Simulation summary

free-standing (100) slab of tetragonal (P42/nmc) HfO2 with 8 cation layers, planes indexed using lattice constants 3.6, 3.6, 5.2 Å, after adsorption of 3 H2O on each face of the 37 Å² cell
functional: r2SCAN+rVV10
remark: not checked against measurements; it may have no barrier to the lower form; some molecules are loosely bound and turn easily; sensitive to the arrangement of H; only metastable
size of the vacuum-level shift from one face to the other: 0.01 eV

substrate-free Hf0.5Zr0.5O2 film 8 cation layers thick, cut parallel to the (-101) plane of the monoclinic P21/c crystal, interleaved Hf and Zr planes, top and bottom surfaces each with 2 H2O adsorbed per 35 Å² cell
functional: LDA on r2SCAN+rVV10 geometries
remark: not checked against measurements; sensitive to the arrangement of H
size of the vacuum-level shift from one face to the other: 0.00 eV

substrate-free ZrO2 film 6 cation layers thick, cut parallel to the (010) plane of the monoclinic P21/c crystal, 1 H2O adsorbed on each surface per 27 Å² cell
functional: HSE06 on r2SCAN+rVV10 geometries
remark: not checked against measurements; sensitive to the arrangement of H
size of the vacuum-level shift from one face to the other: 0.28 eV
ionisation potential shift relative to the clean slab (measured from the bulk valence band maximum, averaged over the two faces): -1.13 eV